O_i defect in amorphous Ga-Zn oxide, cation ratio Ga:Zn = 1:1, charge -1, with O bonded to Ga at 1.96 Å, Zn at 1.99 Å, Zn at 2.21 Å, Zn at 2.24 Å | r²SCAN (remark: a learned potential made the glass) | Bader charge of that O -1.09 e
O_i in a-In-Ga-Zn-O (In:Ga:Zn = 10:1:1), Q = -1, O coordination: 3 × In at 2.22, 2.29, 2.49 Å | r²SCAN (remark: a learned potential made the glass) | Bader charge of that O -0.92 e
O_i defect in amorphous In-Ga oxide, cation ratio In:Ga = 2:1, charge -1, with O bonded to Ga at 2.00 Å, In at 2.17 Å, In at 2.19 Å, In at 2.25 Å | r²SCAN (remark: a learned potential made the glass) | Bader charge of that O -1.29 e
interstitial O in amorphous In-Ga-Zn oxide (In:Ga:Zn = 1:3:6), charge -1, with O bonded to Zn at 1.98 Å, Ga at 2.01 Å, Zn at 2.16 Å | r²SCAN (remark: a learned potential made the glass) | Bader charge of that O -0.97 e